Computed values

According to HSE06+D3, Ag₂BeSnTe₄ (No. 82) has a theoretical least direct gap of 1.35 eV, a density of 6.19 g/cm³ and an energy above competing phases of 45 meV/atom.

According to DFT (r2SCAN), YZnO2F (R3m) has a net magnetic moment of 0.00 μB/atom.

According to DFT (r2SCAN), TlAsS2 (Cc) has a formation energy of -0.29 eV/atom.

According to DFT (r2SCAN), BN (F-43m) (temperature: 300) has a lattice thermal conductivity in its best direction at 300 K by the Boltzmann equation in r2SCAN of 849.73 W/(m K), a mean lattice thermal conductivity with one isotope of each element at 300 K by the Boltzmann equation in r2SCAN of 1879.70 W/(m K), a share of the heat-carrying phonons' scattering that is by four-phonon collisions at 300 K by the Boltzmann equation in r2SCAN of 0.6 %, a free path beyond which half of the heat is carried at 300 K by the Boltzmann equation in r2SCAN of 316.5 nm, a lattice thermal conductivity along a at 300 K by the Boltzmann equation in r2SCAN of 849.73 W/(m K) and a lattice thermal conductivity along b at 300 K by the Boltzmann equation in r2SCAN of 849.73 W/(m K). Experiment gives it a thermal conductivity of 7.4 W/(cm K), or 740 W/(m K) (zincblende).

At the r2SCAN+rVV10 level, Ba₅In₂Se₈ (No. 63) shows a net magnetic moment of 0.00 μB/atom.

At the r2SCAN+U+rVV10 level, SiO2 (C2/m) shows a net magnetic moment of 0.00 μB/atom.

At the r2SCAN+U level, CoCrB₂O₆ (No. 15) shows a density of 4.57 g/cm³ and an energy above competing phases of 112 meV/atom.

At the DFT (r2SCAN) level, the Pd₅TlAs(001) surface (No. 123) shows a surface energy of 1.18 J/m2.

According to r2SCANh, Sm₈Si₄O₁₄Te₅Se (No. 141) (remark: without LO-TO splitting) has a highest zone-center phonon frequency of 978 cm-1.

At the phonons alone in r2SCAN, at 300 K level, Li₅Cu₂Si₂ (No. 164) (spin-orbit: if heavy) shows a phonon-limited resistivity at 300 K in r2SCAN, with any correction for spin-orbit coupling of 9.11 μΩ cm and a mean free path of electrons at 300 K in r2SCAN, with any correction for spin-orbit coupling of 23.9 nm.

At the DFT-PBEsol level, Sc₃ZrH₄S₂ (No. 156) shows a density of 4.03 g/cm³ and a states at Fermi level of 0.31 per eV per atom.

At the DFT-PBEsol level, Y₄AuN₃ (No. 166) shows a density of 7.46 g/cm³, an energy above competing phases of 96 meV/atom and a states at Fermi level of 0.32 per eV per atom.

According to DFT (r2SCAN), the TiO₂(101̄2) surface (No. 162) (remark: may be polar) has a surface energy of 1.52 J/m2. When TiO2 (rutile, P42/mnm) is measured, the mean surface energy is 2.2 J/m² (calorimetry).

According to DFT (r2SCAN), Li₂Ba₃Fe₄As₆ (No. 12) has a volume of 23.8 Å³/atom.

According to Boltzmann equation in r2SCAN, wurtzite AlN (P63mc) has a share of the lattice thermal conductivity that is tunnelling between modes at 300 K by the Boltzmann equation in r2SCAN of 0.03 %, a ratio of the best direction's lattice thermal conductivity to the worst's at 300 K by the Boltzmann equation in r2SCAN of 1.12, a lattice thermal conductivity in its worst direction at 300 K by the Boltzmann equation in r2SCAN of 311.76 W/(m K), a mean width of the phonons, as a share of their frequency, at 300 K by the Boltzmann equation in r2SCAN of 0.19 %, a mean lattice thermal conductivity at 300 K by the Boltzmann equation in r2SCAN of 336.91 W/(m K) and a mean lattice thermal conductivity in r2SCAN at 300 K in grains of 20 nm of 36.5 W/(m K). Experiment gives it a thermal conductivity of 180 W/(m K) (substrate ceramic).

According to r2SCANh, TaON (No. 29) has a static dielectric constant of 28.3.

According to DFT-PBEsol, Hf₂Ta₂C₂SbP (No. 187) has a volume of 14.9 Å³/atom.

At the DFT (r2SCAN) level, the (100) surface of MnCo5Ge2 (P4/mmm) shows a surface energy of 1.89 J/m2.

At the r2SCAN, intrinsic part, bands filled at 300 K level, Sb₄As₃Se (No. 6) shows a spin Hall conductivity in r2SCAN with the spin along its own flow of 348 ħ/e S/cm and a spin Hall conductivity in r2SCAN of 256 ħ/e S/cm.

At the rev-vdW-DF2 level, ZrMo₆O₂₀ (No. 2) shows a net magnetic moment of 0.00 μB/atom.

At the r2SCAN+rVV10 level, the Cs₂Te(001) surface (No. 62) shows an ionization energy of 3.01 eV. In experiments on Cs2Te (Pnma), the ionisation energy is 3.5 eV (photoemission threshold).

At the r2SCAN+rVV10 level, BaSnV₂O₇ (No. 7) shows a formation energy of -2.62 eV/atom.

At the DFT (r2SCAN) level, Na₃Co₄As₄ (No. 217) shows a shear modulus of 48 GPa and a Young's modulus of 120 GPa.

According to r2SCAN+rVV10, MgHg₂ZnTe₄ (No. 121) (temperature: 300) has a lattice thermal conductivity in its best direction at 300 K by the Boltzmann equation in r2SCAN of 1.22 W/(m K), a mean lattice thermal conductivity with one isotope of each element at 300 K by the Boltzmann equation in r2SCAN of 1.06 W/(m K), a share of the heat-carrying phonons' scattering that is by four-phonon collisions at 300 K by the Boltzmann equation in r2SCAN of 33.4 %, a free path beyond which half of the heat is carried at 300 K by the Boltzmann equation in r2SCAN of 11.3 nm, a lattice thermal conductivity along a at 300 K by the Boltzmann equation in r2SCAN of 1.22 W/(m K) and a lattice thermal conductivity along b at 300 K by the Boltzmann equation in r2SCAN of 1.22 W/(m K).

According to DFT (r2SCAN), Zr7N8 (Fm-3m) has a density of 6.56 g/cm³, an energy above competing phases of 22 meV/atom, a cohesive energy of 7.07 eV/atom and a states at Fermi level of 0.19 per eV per atom.

According to DFT (r2SCAN), Zr₅Mo (No. 12) has a volume of 21.7 Å³/atom.

At the hybrid DFT (HSE06) level, Li₂PdH₆ (No. 225) shows a theoretical band gap of 2.96 eV.

According to r2SCAN+rVV10, Ca₄CoHf₅Ti₅TaO₂₈ (No. 1) has a volume of 11.5 Å³/atom.

According to DFT (r2SCAN), YTa2NbO6 (Cmcm) has a net magnetic moment of 0.00 μB/atom.

At the DFT (r2SCAN) level, LiSr₆Al₆TaO₁₈ (No. 148) shows a shear modulus of 32 GPa and a Young's modulus of 83 GPa.

According to DFT (r2SCAN), Cu₇AgP₁₆ (No. 1) has a formation energy of -0.15 eV/atom.

According to r2SCAN+U, Tm₃Ni₂TaO₉ (No. 14) (remark: 4f levels left out) has a theoretical least direct gap of 3.17 eV.